MgZrCu in P4/nmm, on the lattice of MgZrAg | r2SCAN meta-GGA | resistivity times mean free path, ρλ (along c) 19.90 10⁻¹⁶ Ω m²